{"formula": "BaSrAu", "sg": "C2/m", "xc": "r²SCAN+rVV10", "average QTAIM charge of Ba [e]": 0.98, "average QTAIM charge of Sr [e]": 0.83, "average QTAIM charge of Au [e]": -1.81}
{"formula": "Cl6 Na1 Rb1 Rh1", "sg": "P312, trigonal", "xc": "r²SCAN+rVV10 shifted to the HSE06 gap", "theoretical energy difference ΔE (absorption onset minus band gap) [eV]": 0.19, "energy at which direct absorption first reaches 10 per micrometre [eV]": 1.57, "direct absorption coefficient at 589 nm [per μm]": 2.9, "ideal PCE at 0.5 μm absorber thickness (direct transitions only) [%]": 24.0}
{"formula": "O6 Sr2 Ti1 Zr1", "sg": "P4mm, tetragonal", "xc": "r²SCAN", "E_hull [meV per atom]": 47, "cohesive energy of the solid [eV per atom]": 6.58, "ρ_calc [g/cm³]": 5.16}
{"formula": "SrCu3Si2", "sg": "C2/m", "xc": "r²SCAN", "width of the hyperbolic region [eV]": 0.00, "mean imaginary part of the interband dielectric function from 800 to 2500 nm": 27}